Computed values

## (101) surface of α-cristobalite SiO2 with 4.9 Q³ silanols/nm², band of the torsion of OH bonded to B (mixed with the skeletal bend at B bonded to three O; the lower in wavenumber of 2 such; 2 modes per cell) at the reacting site before the step B-O-H* + Hf(NMe2)4 → B-O-Hf(NMe2)3* + HNMe2 (earlier: BCl3 binds at O-H and loses Cl as HCl, then H2O replaces the grafted group's Cl with OH, releasing HCl (twice)), in-plane cell area of 1.6 nm²
r²SCAN+rVV10 results
remark: such values missed their lab check in r2SCAN+rVV10; less sure, as it couples to atoms that were held
harmonic wavenumber (intensity-weighted mean): 502 cm-1
harmonic wavenumber with D in place of H: 442 cm-1